DFT results

4H-carborundum, Cr on the C site (CrC), 4H polytype, quasi-cubic C site, neutral charge state with 2 unpaired electrons, Cr relaxed off-site into an interstitial–vacancy-like pair, defect concentration 1 × 10²⁰ cm⁻³ / HSE06 (partly with r²SCAN force constants) + T-matrix and Boltzmann transport (remark: the same calculation in r2SCAN missed its lab check; leaves out scattering by the defect's spin or reorientation; from a small supercell, whose images affect the defect strongly) / mean phonon-defect scattering rate from the force-constant change alone (2 THz) 0.52 ns⁻¹ / mean phonon-defect scattering rate from the force-constant change alone (3 THz) 3.2 ns⁻¹ / mean phonon-defect scattering rate from the force-constant change alone (4 THz) 14 ns⁻¹ / mean phonon-defect scattering rate from the force-constant change alone (6 THz) 190 ns⁻¹ / mean phonon-defect scattering rate from the force-constant change alone (8 THz) 190 ns⁻¹ / mean phonon-defect scattering rate from the force-constant change alone (12 THz) 170 ns⁻¹
vanadium mononitride (VN) (P-6m2), Cd on the vanadium site (Cd_V) / r2SCAN meta-GGA (remark: a structure wasn't relaxed in its final electronic state) / Bader charge of Cd 0.90 e / magnetic moment of Cd 0.03 μB / relaxation volume 8.0 Å³ / shortest Cd-N distance 2.22 Å / shortest Cd-V distance 2.63 Å
α-cristobalite SiO2(101) with a single-silanol density of 4.9 nm⁻², band of the C-C stretch of CH bonded to two C and Ru (the lower in wavenumber of 2 such; one mode per cell) at the reacting site before the step O-Ru(C5H5)* + H2O → O-Ru(OH)* + CpH (earlier: RuCp2 binds at O-H and loses Cp as CpH), in-plane cell area of 1.6 nm² / r²SCAN+rVV10 (remark: such values missed their lab check in r2SCAN+rVV10) / harmonic wavenumber 1119 cm-1 / harmonic wavenumber with D in place of H 1061 cm-1
polar orthorhombic (Pca21) Hf0.5Zr0.5O2 with Y on 3.12% of the cation sites and P on 3.12% of the cation sites, stress-free, one quasi-random Hf15Zr15YPO64 cell, uniform polarization reversal with the polar and spacer layers swapping roles / r²SCAN+rVV10 (remark: the band's highest image may be no saddle; another path to the same state is lower) / volume per cation site (at the transition state) 36.34 Å³ / theoretical band gap (at the transition state) 4.61 eV